Computed values

gaseous GaMeCl2, name: dichloro(methyl)gallium / ωB97M-V//ωB97X-D3(BJ) / Cl 3p component of the MO emptied upon vertical ionization: 59 % / C 2p component of the MO emptied upon vertical ionization: 33 % / rms radius of the hole orbital for vertical ionization: 2.2 Å
bare, unpassivated (100) TiN, C atom (bonded to 3 H and C; one of 2 alike) of intact adsorbed iPrOH, 0.86 nm⁻² coverage / PBEsol ΔSCF on r2SCAN+rVV10 geometries (remark: not checked against measurements; the hole is probably overscreened in this small cell) / core-level C 1s binding-energy shift (relative to C bonded to 3 H and C in gaseous iPrOH, after adding the adsorbate-free surface's work function): -1.45 eV
anatase TiO2 supercell of 16 formula units with 2 Sc and 1 Mo substituting for Ti, lowest in energy of the arrangements tried, relaxed to σ_ij = 0, P-4m2 space group, ideal anatase frame with a ≤ b, one domain, fixed-strain response at 0 K / DFT-PBEsol (remark: the same calculation in r2SCAN+rVV10 missed its lab check; the soft mode is very sensitive to the pseudopotentials) / dielectric constant along b between fields of ±1 MV/cm: 73.3 / induced polarization ΔP along b at E = 1 MV/cm: 6.40 μC/cm2 / W_st (1 MV/cm, E ∥ b): 2.67 J/cm³
pristine Ru(0001), isopropoxodimethylaluminium adsorbed on a full inhibitor layer of (dimethylamino)trimethylsilane (bound by SiMe3(NMe2) → SiC5H14N* + ½ H2; 1.9 per nm²), less one molecule per cell,, 1.57 nm² surface unit cell / transition-state theory on r2SCAN+rVV10 (remark: not checked against measurements; with estimated vibrations) / Arrhenius activation energy of molecular desorption at 250 °C: 2.30 eV / log10 of the prefactor of molecular desorption in s⁻¹ at 250 °C: 19.6 / decadic logarithm of the molecular desorption rate constant in s⁻¹ at 150 °C: -7.7 / decadic logarithm of the molecular desorption rate constant in s⁻¹ at 250 °C: -2.5 / decadic logarithm of the molecular desorption rate constant in s⁻¹ at 350 °C: 1.0
Dy2O3 (Ia-3), interstitial Zn / DD-RSH-CAM (remark: a lower state may be missing; this method missed its lab check) / most positive stable charge state: 2 e / q_min (lowest stable charge state): -2 e
GaN(10-10) with NH2 on every surface Ga and H on every surface N, one per atom, reaction N-GaMe2* + H → N-GaMe* + CH4 (ligand's removal by a hydrogen atom; following N-H* + GaMe3 → N-GaMe2* + CH4; the grafted Ga is bonded to one N and one NH2 of the surface), surface cell area 0.99 nm² / r2SCAN+rVV10 (remark: the saddle covers only part of the step; the saddle may be that of another motion) / Bader charge of the reacting Ga atom at the transition state: 1.33 e / Bader charge of the reacting C atom at the transition state: -0.38 e / Bader charge of the reacting H atom at the transition state: -0.29 e
NiAl (Pm-3m), randomly distributed substitutional Ni on Al sites, mean over directions with stationary atoms, defect-to-lattice-site ratio 6.1:100, or 12% of the aluminum positions / LDA + Kubo-Greenwood on PBEsol geometries (remark: not checked against measurements) / residual resistivity ρ_0: 18.1 micro-ohm cm / residual resistivity per unit defect concentration: 3.0 μΩ cm per % of sites
bare C54-TiSi2(001), Al atom (bonded to 3 C, and to Si and Ti of the surface) of intact adsorbed AlEt3, coverage 0.64 per nm² / r2SCAN on r2SCAN+rVV10 geometries (remark: the thin slab distorts; the surface is metastable, as it has a lower form) / Bader charge on Al in the ground state: 2.18 e / Bader charge of Al with the core hole (hole charge included): 1.60 e / adsorbate Bader electron gain in the core-hole state (overstates charge transfer): 1.10
hydrogen interstitial close to the amorphous ZrO2/amorphous Al2O3 interface, host a-ZrO2, depth from interface 1: 3.3 Å, bonded neighbors: 1 O at q = +1, 2 Zr at q = -1 / DFT-HSE06 (remark: one site in one model; this method missed its lab check) / isotropic H-1 hyperfine coupling constant of the atom with the largest spin density, charge state 0: 1159.1 MHz
WSi2 (I4/mmm), interstitial molybdenum (Mo_i) diffusion / PBEsol on r2SCAN geometries (remark: not checked against measurements) / migration energy in the (001) plane: 1.32 eV / upper-bound activation energy for migration in three dimensions: 2.34 eV
Si3Ge (P-4m2) with Al on 6.25% of the Ge sites (7.5×10²⁰ cm⁻³), ordered alloy, periodic array of neutral dopants, at the undoped r2SCAN lattice, no spin-orbit coupling / LAK on r2SCAN geometries (remark: the same calculation in HSE06 missed its lab check) / calculated doping-induced change in the separation of the host-like conduction and valence band edges: -0.031 eV
pseudomorphic Co/Au(110) / DFT-PBEsol (remark: the same calculation in r2SCAN+rVV10 missed its lab check on wetting; two layers have merged into one denser, buckled layer) / formation energy per atom of monolayer 3 relative to the unstrained bulk metal: -0.18 eV / energy to add 2 monolayers together from the unstrained bulk metal, per cell with one atom in each: 2.14 eV